Simulation summary

Si(100)-(2×1):F with one F per dimer atom, etch step (*Si)2(*SiF)SiF + NF3(g) → (*Si)(*SiF)SiF2 + *Si(NF2) (NF3 breaking the Si-Si back bond), periodic slab with a lateral area of 1.18 nm² | HSE06-D3(BJ)//r2SCAN+rVV10 (remark: its k-points omit Γ, so the gap may be too wide; other bonds change too) | calculated electronic gap of the thin slab model with surface-bound products, counting surface states 2.02 eV
amorphous HfO2/amorphous Al2O3 heterostructure, Al atom (bonded to 5 O at 1.74 to 2.03 Å; 3.1 Å from the defect's centre; 0.9 Å into the amorphous Al2O3 from the interface) at an O vacancy with added H (charge +1; 0.5 Å into the amorphous HfO2 from the interface) in a stack | HSE06 ΔSCF (remark: atoms' shifts narrowly missed their lab check; one small model of the interface; includes a wider rearrangement of the stack; atoms move off their sites; the frozen core made Al's shifts 12% off in test molecules) | change in the same atom's Al 2p binding energy on introducing the defect 0.21 eV